With r²SCAN+rVV10, we obtain for Ir/α-Al2O3(0001) (single adatom, clean surface) a nearest-neighbour distance to O at the preferred adsorption site of 1.99 angstrom, a perpendicular height over the clean surface's highest atom, in the most favorable site of 1.66 angstrom, a Bader charge at the most stable site of -0.21 e and an adatom local spin magnetic moment, magnitude, by Hirshfeld analysis at the energetically most favourable site of 0.94 μ_B.
With r²SCAN+rVV10, we obtain for an individual ruthenium atom adsorbed on TiN(111) with a full oxygen adlayer continuing the nitrogen sublattice (remark: an idealized termination) a nearest-neighbour distance to O at the preferred adsorption site of 2.10 angstrom, a perpendicular height over the clean surface's highest atom, in the most favorable site of 1.04 angstrom, a Bader charge at the most stable site of 0.64 e and an adatom local spin magnetic moment, magnitude, by Hirshfeld analysis at the energetically most favourable site of 1.98 μ_B.
With r²SCAN+rVV10, we obtain for a single Mo adatom on Mo(110), with half a layer of O in threefold hollows (2×1) (remark: the adatom is metastable, as it's lower once it enters or rearranges the surface) a nearest-neighbour distance to O at the preferred adsorption site of 1.89 angstrom, a perpendicular height over the clean surface's highest atom, in the most favorable site of 0.69 angstrom, a Bader charge at the most stable site of 0.95 e and an adatom local spin magnetic moment, magnitude, by Hirshfeld analysis at the energetically most favourable site of 0.00 μ_B.
With r²SCAN+rVV10, we obtain for a single Ru adatom on bare wurtzite ZnO(10-10) (remark: the adatom is metastable, as it's lower once it enters or rearranges the surface; functionals disagree on its spin) a nearest-neighbour distance to O at the preferred adsorption site of 2.29 angstrom, a perpendicular height over the clean surface's highest atom, in the most favorable site of 1.26 angstrom, a Bader charge at the most stable site of 0.42 e and an adatom local spin magnetic moment, magnitude, by Hirshfeld analysis at the energetically most favourable site of 3.34 μ_B.